crystal & symmetry & functional & calculated bandgap energy [eV] \\
\hline
Al3InN3As & Pm & TM & 0.00 \\
ordered MgP0.5Sb1.5 & Cmc2_1 & r2SCANh & 0.76 \\